Computed values

r2SCAN+rVV10 predicts that NaAgAl2Cl8 in I-4 has a theoretical density of 2.74 g/cm^3 and a cohesive energy (E_coh) of 3.56 eV/atom.
DFT-r2SCAN predicts that MgIn2S4 in I-4 has a theoretical density of 3.55 g/cm^3, a signed distance to the hull of all other phases (positive above) of 40 meV atom⁻¹ and a cohesive energy (E_coh) of 3.62 eV/atom. Measurements on MgIn2S4 (spinel, Fd-3m) find a density of 4.132 g/cm³ (X-ray density).
DFT-r2SCAN gives Cs4UO5 in I4 a theoretical density of 5.79 g/cm^3 and a cohesive energy (E_coh) of 4.60 eV/atom.
DFT-PBEsol gives A15 V3Pt in Pm-3n a theoretical density of 10.75 g/cm^3 and a density of states at the Fermi level of 1.55 per eV per atom.
DFT-r2SCAN gives LiH4Cl5 in I-4 a theoretical density of 1.61 g/cm^3, a signed distance to the hull of all other phases (positive above) of 43 meV atom⁻¹ and a cohesive energy (E_coh) of 2.58 eV/atom.
r2SCAN+D4 gives alpha-TeI a theoretical density of 5.29 g/cm^3 and a signed distance to the hull of all other phases (positive above) of 8 meV atom⁻¹. Experimentally, TeI (P-1) has a density of 5.49 g/cm³ (α, single crystal).
r2SCAN+D4 gives SiPCl in Pnnm a theoretical density of 2.27 g/cm^3 and a signed distance to the hull of all other phases (positive above) of 28 meV atom⁻¹.
rev-vdW-DF2 predicts that LiOCN in R3m has a theoretical density of 1.88 g/cm^3 and a signed distance to the hull of all other phases (positive above) of 107 meV atom⁻¹.